cubic tungsten (Pm-3n, no. 223), antimony diffusion by exchange with a vacancy, replacing tungsten, with a tungsten-site vacancy as its partner | optB86b-vdW on r2SCAN geometries (remark: not checked against measurements) | migration barrier in all three dimensions 3.46 eV | peak energy of the highest impurity–vacancy exchange step, measured from the most strongly bound impurity–vacancy pair 1.33 eV | Eb(solute–vacancy), with Eb > 0 for attraction 1.19 eV
tetragonal Ru2Al3 (I4/mmm, no. 139), niobium diffusion by exchange with a vacancy, replacing aluminum, with an aluminum-site vacancy as its partner | RPBE on r2SCAN geometries (remark: not checked against measurements; a lower, disordered structure isn't counted; an upper bound; activation energies built on it missed their lab check) | barrier to migration parallel to the (001) plane 1.08 eV | Em (3D), upper bound 3.50 eV | peak energy of the highest impurity–vacancy exchange step, measured from the most strongly bound impurity–vacancy pair 1.00 eV